Computed values

With r2SCAN+rVV10, we obtain for polar Pca2₁ ZrO2 containing Zn on 3.12% of cation sites together with compensating O-site vacancies on 1.56% of O sites ((001) film, -2% biaxial strain, Zr31ZnO63 SQS cell, homogeneous polarization switching with polar and spacer layers interchanged) a V‡ per cation site of 33.01 Å³ and a calculated energy gap (at the transition state) of 4.06 eV.
Calculations on orthorhombic Pca2₁ Hf0.5Zr0.5O2 ((011) film, +3% biaxial strain, Hf16Zr16O64 SQS cell, homogeneous polarization switching via the tetragonal phase) with r2SCAN+rVV10 (remark: the tetragonal structure is distorted) yield a V‡ per cation site of 34.95 Å³ and a calculated energy gap (at the transition state) of 4.94 eV.
With r2SCAN+rVV10, we obtain for wurtzite GaN with Ca on 8.33% of the cation sites and Hf on 8.33% of the cation sites ((0001) film at 0% biaxial strain, one quasi-random Ga40Ca4Hf4N48 cell, uniform polarization reversal through the layered hexagonal structure) a V‡ per cation site of 23.02 Å³, a (c/a)_TS of 1.531 and a calculated energy gap (at the transition state) of 1.92 eV.
With r2SCAN+rVV10, we obtain for polar Pca2₁ HfO2 containing In on 6.25% of cation sites together with compensating O-site vacancies on 1.56% of O sites (0% biaxial strain relative to the polar phase's (111) plane, lowest-energy orientation for this phase, one Hf30In2O63 SQS cell) a volume per cation of 33.31 Å³ and a σ∥ (mean in-plane stress, tensile positive) of 0.2 GPa.
Calculations on polar orthorhombic (Pca21) Hf0.5Zr0.5O2 with Ba on 3.12% of the cation sites and compensating vacancies on 1.56% of the O sites ((001) film at -2% biaxial strain, one quasi-random Zr16Hf15BaO63 cell, uniform polarization reversal with oxygen crossing the cation planes, through Pbcm) with r2SCAN+rVV10 yield a V‡ per cation site of 32.75 Å³ and a calculated energy gap (at the transition state) of 4.11 eV.
Calculations on B1-phase Al0.75Sc0.25N with Mg occupying 8.33% and Si occupying 8.33% of cation sites (stress-free, Al28Sc12Si4Mg4N48 SQS supercell, one configuration) with r2SCAN+rVV10 yield a volume per cation of 18.23 Å³.
Calculations on tetragonal (P42/nmc) HfO2 with Ba on 6.25% of the cation sites and W on 6.25% of the cation sites (stress-free, one quasi-random Hf28Ba2W2O64 cell) with r2SCAN+rVV10 (remark: the tetragonal cell is distorted, and is tetragonal only on average) yield a volume per cation of 34.18 Å³.
Calculations on rock salt AlN with Sr on 8.33% of the cation sites and Si on 8.33% of the cation sites (stress-free, one quasi-random Al40Sr4Si4N48 cell) with r2SCAN+rVV10 yield a volume per cation of 18.30 Å³.
Calculations on planar-constrained hexagonal h-GaN with 8.33% of the cations replaced by Zn and 8.33% by Ge (stress-free, Ga40Zn4Ge4N48 SQS supercell, one configuration) with r2SCAN+rVV10 yield a volume per cation of 22.19 Å³ and a ratio of lattice constants c/a of 1.422.
Calculations on Pca2₁ Hf0.5Zr0.5O2 with 12.5% Ti on the cation sites ((111) film, 0% biaxial strain, Hf14Zr14Ti4O64 SQS cell, homogeneous polarization switching with polar and spacer layers interchanged) with r2SCAN+rVV10 (remark: another path to the same state is lower) yield a V‡ per cation site of 34.35 Å³ and a calculated energy gap (at the transition state) of 3.69 eV.
Calculations on HfO2 with the monoclinic P21/c structure, Ba acceptors on 6.25% of the cation sublattice, O-site vacancies (3.12%) providing charge compensation (+2% biaxial strain relative to the polar phase's (111) plane, lowest-energy orientation for this phase, one Hf30Ba2O62 SQS cell) with r2SCAN+rVV10 (remark: the monoclinic phase is strongly distorted) yield a volume per cation of 35.96 Å³ and a σ∥ (mean in-plane stress, tensile positive) of 4.9 GPa.
With r2SCAN+rVV10, we obtain for wurtzite ZnO with Al on 4.17% of the cation sites and compensating vacancies on 2.08% of the cation sites (stress-free, one quasi-random Zn45Al2O48 cell, uniform polarization reversal through the layered hexagonal structure) a V‡ per cation site of 22.26 Å³, a (c/a)_TS of 1.316 and a calculated energy gap (at the transition state) of 1.40 eV.